formation of trigonal bipyramidal [Hf(OH)4(H2O)] (singlet) from distorted octahedral [Hf(OH)4(H2O)2] (singlet) in water, balanced by liquid water by LC-ωPBE-D3(BJ)/SMD//B3LYP-D4 with no outer waters (remark: not checked against measurements) => standard Gibbs energy change (ΔG°, 25 °C) 7.1 kJ/mol
alpha-Al2O3 in R-3c, N on O's site next to a vacancy of O, charge +2, spin 1/2, about C1 symmetry, nucleus: O with 4 Al at 1.87 to 1.96 Å, 2.57 Å from the atom with the most spin by DD-PBE0 on HSE06 geometries => a_iso(¹⁷O) -9.43 MHz, ¹⁷O anisotropic hfi parameter (A∥ − a)/2 -5.07 MHz, ¹⁷O quadrupolar coupling constant C_Q 2.54 MHz, spin-up minus spin-down electron count in the atom's Voronoi cell 0.026 electrons
perovskite-type SrTiO3 in which yttrium replaces 6 of the strontium atoms and aluminum replaces 6 of the titanium atoms in 8 formula units, one quasi-random cell, stress-free, space group Pm, pseudocubic axes a ≤ b ≤ c by PBEsol on r²SCAN+rVV10 geometries (remark: not checked against measurements) => site-averaged aa component of the Al Born effective charge tensor 2.93 e, mean Al BEC along b 3.22 e, average dynamical effective charge of aluminum in the c direction 3.23 e, site-averaged aa component of the Ti Born effective charge tensor 6.44 e, mean Ti BEC along b 5.33 e, average dynamical effective charge of titanium in the c direction 4.90 e
vapor-phase ligand metathesis of GeCl4 with SiH2I2 giving GeCl3I and SiH2ClI by PW6B95-D3(BJ)//ωB97X-D3(BJ) (remark: not checked against measurements) => heat of reaction ΔH at 298 K -22.4 kJ/mol
an isolated pair of neutral He and Sr atoms, lowest electronic state found, head-on collision, by centre-of-mass energy by scalar-relativistic CCSD(T) (remark: not checked against measurements) => distance of closest approach r_0 at E = 1 eV 2.001 Å, distance of closest approach r_0 at E = 3 eV 1.623 Å, distance of closest approach r_0 at E = 10 eV 1.272 Å, distance of closest approach r_0 at E = 30 eV 0.951 Å, distance of closest approach r_0 at E = 100 eV 0.647 Å, distance of closest approach r_0 at E = 300 eV 0.4363 Å
neutral aqueous hydrolysis of Si(OH)3–OSiH3 (a cluster mimicking SiO2) at the Si–O bond, no further explicit waters, etchant at 1 mol/L, associative path by B3LYP-D4/C-PCM (remark: this method missed its lab check) => free energy difference at 25 °C between the two points that fix the ωB97M-V barrier (upper minus lower) 155.0 kJ/mol
monoclinic hafnium dioxide in P21/c, #14, Al–N defect pair (Al_Hf–N_O), charge -1, spin 1/2, on the O site with 3 Hf at a mean 2.08 Å, about C1 symmetry by PBEsol on HSE06 geometries (remark: this charge is never the stable one) => spin population summed over all Al atoms 0.00 electrons, spin population summed over all Hf atoms 0.01 electrons, spin population summed over all N atoms 0.81 electrons, spin population summed over all O atoms 0.19 electrons
a-InGaZnO4 cooled at a rate of 3 × 10¹² K/s, In atom (bonded to 6 O; 2.77 Å from the defect) at interstitial H (charge +1; as a hydroxyl; nearest metals Ga at 2.3 Å, Ga at 2.7 Å, In at 2.8 Å, Zn at 2.9 Å and In at 3.0 Å) by HSE06 on r²SCAN geometries (remark: such values missed their lab check, which had only other elements; a learned potential made the glass; includes a lasting rearrangement of the glass) => ¹¹⁵In quadrupole coupling C_Q (eQV_zz/h) -204 MHz
ruthenium metal (Ru) in Fm-3m, #225, (111) coherent twin boundary, under 2% tensile biaxial strain in the plane by DFT-r2SCAN (remark: rough) => expansion normal to the fault plane -0.05 Å
boron nitride (BN) in F-43m, #216, F interstitial by DD-RSH-CAM (remark: a lower state may be missing; this method missed its lab check) => trap level E_t − E_v (+/0) 3.25 eV, trap depth E_c − E_t (+/0) 3.29 eV, trap level E_t − E_v (0/−) 4.37 eV, trap depth E_c − E_t (0/−) 2.17 eV
alpha-cristobalite SiO2 (101) surface, single silanol coverage 4.9 /nm², reaction O-Hf(NEtMe)3* + MeOH → O-Hf(NEtMe)2(OMe)* + HNEtMe (co-reactant's ligand exchange; following O-H* + Hf(NEtMe)4 → O-Hf(NEtMe)3* + HNEtMe; the grafted Hf is bonded to one O and one OH of the surface), 1.63 nm² cell by ωB97M-V//r²SCAN+rVV10 (remark: not checked against measurements) => adsorption energy prior to reaction, negative for binding -0.85 eV, energy change on going from the separated reactants to the separated products -0.28 eV, reaction energy at the most stable site found, from separated reactants to separated products -0.73 eV, energy change from separated reactants to products still adsorbed on the surface -1.01 eV, energy of desorption of the gaseous product 0.74 eV
NiAl(110) (clean surface), surface Al atom (bonded to 6 Ni and 2 Al, and to O of the adsorbate; 0.2 Å above the adsorbate-free surface's top heavy atom) beside intact adsorbed Si(OEt)4, coverage 1.08 per nm² by RPBE ΔSCF on r²SCAN+rVV10 geometries (remark: its lab check passed, but had no case like this; partly dissociated, with a bond stretched by over 18%; its calibration, in a metal, may not carry over) => Al 2p3/2 binding energy (referenced to the Fermi level, calibrated to one measured line) 72.92 eV
CNH2(a) → CNH(a) + H(a) on CoAl(110)-Al/Co by rev-vdW-DF2 (remark: this method missed its lab check) => energy barrier for the surface reaction from the adsorbed initial state 1.42 eV
oxygen vacancy near the a-HfO2/a-InGaZn4O7 interface, 1.8 Å into the amorphous HfO2 from interface 1, total charge 0, reaction: the O vacancy + H2 → 2 H on its cations by DFT-r2SCAN (remark: one path at one site in one model; may include a change elsewhere in the stack; not checked against measurements) => E_a,rev 1.51 eV
technetium–lead neutral-atom pair in isolation, lowest electronic state found, classical scattering by the repulsive part of the potential, by centre-of-mass energy by scalar-relativistic LDA (remark: not checked against measurements) => transport cross section at 100 eV 5.62 Å², transport cross section at 300 eV 3.64 Å², transport cross section at 1000 eV 2.10 Å², transport cross section at 3000 eV 1.18 Å²
zinc blende GaN with Zn on 4.17% of the cation sites and Zr on 4.17% of the cation sites, stress-free, one quasi-random Ga44Zn2Zr2N48 cell by HSE06 on r²SCAN+rVV10 geometries (remark: this method missed its lab check) => calculated E_g (counting any defect levels) 2.57 eV
Rh(cyclo-CH2CHCHCHCHCH)* → Rh* + cyclo-CH2CHCHCHCHCH* on Rh(111) by optB88-vdW//rev-vdW-DF2 (remark: the same calculation in rev-vdW-DF2 missed its lab check; DFT didn't follow the whole path) => energy barrier for the surface reaction from the adsorbed initial state 0.79 eV
IrO(CH2CHCHCH2)(a) → IrO(a) + CH2CHCHCH2(a) on the iridium (111) surface by rev-vdW-DF2 (remark: this method missed its lab check) => energy barrier for the surface reaction from the adsorbed initial state 0.49 eV
gas-phase reaction Te(nPr)2 → Te(nPr) + nPr by a collision-limit estimate on ωB97M-V//PBE0-D3(BJ) (remark: not checked against measurements) => upper limit of log10 k∞ (k∞ in s⁻¹) at 200 °C -3.3, upper limit of log10 k∞ (k∞ in s⁻¹) at 300 °C 0.9, upper limit of log10 k∞ (k∞ in s⁻¹) at 400 °C 3.8
amorphous Ga2O3, Ga atom (neighbours O at 1.85, 1.88, 1.92 and 2.22 Å; nearest metal Ga at 3.00 Å; 1.54 Å from the defect) with the most spin in its sphere at an O vacancy (charge +1; the missing O was bonded to 3 Ga; nearest metals Ga at 1.5 Å, Ga at 1.8 Å, Ga at 2.3 Å, Ga at 3.2 Å and Ga at 3.3 Å) by HSE06 on r²SCAN geometries (remark: not checked against measurements; a learned potential made the glass; this method's Ga and In couplings were 30 to 70% too small in two measured radicals; the isotropic part lacks core polarization; this form is never the stable one in HSE06) => isotropic hyperfine parameter for ⁶⁹Ga 1142 MHz, ⁶⁹Ga hyperfine tensor eigenvalue closest to zero 1090 MHz, intermediate-magnitude principal value of the ⁶⁹Ga hyperfine tensor 1092 MHz, ⁶⁹Ga hyperfine coupling A_zz (largest-magnitude principal value) 1244 MHz
unsupported GaN(100) film (NaCl structure, Fm-3m, 9 cation layers), bare by one-shot HSE06 on r²SCAN+rVV10 orbitals and geometries (remark: this method missed its lab check; the k-mesh can miss a band edge) => IP (bulk VBM, average of both sides) 5.35 eV
non-crystalline In-Ga oxide of metal composition In:Ga = 2:1, Ga atom (bonded to 4 O at 1.81 to 1.91 Å) (the higher in coupling of 2 such), defect-free, quenched sample 1 by r²SCAN with semicore states (remark: such values missed their lab check; a learned potential made the glass) => ⁷¹Ga quadrupole coupling C_Q (eQV_zz/h) 21.6 MHz
surface-fluorinated monoclinic ZrO2(-111) (F coverage: 18.0 atoms/nm²), reaction Zr* + 4 F* + 2 HI(g) → Zr vacancy + ZrF2I2(g) + 2 HF(g) at a top Zr atom (originally bonded to already come out onto the surface, 6.4 Å from its site, and has 6 F), in a rebuilt form of the surface, 1.33 nm² cell by rev-vdW-DF2//r²SCAN+rVV10 (remark: r2SCAN+rVV10 missed its lab check on which materials etch; the surface has many rebuilt forms, and lower ones may exist; the surface is metastable, as it has a lower form) => overall energy of reaction per atom etched 2.73 eV
gas-phase reaction Zr(N(CH3)2)3Cp → Zr(N(CH3)2)3 + Cp by a collision-limit estimate on ωB97M(2)//PBE0-D3(BJ) with Lindemann falloff (remark: not checked against measurements) => common logarithm of an upper bound to k in s⁻¹ at 300 °C, N2 bath gas at 100 Pa -17.7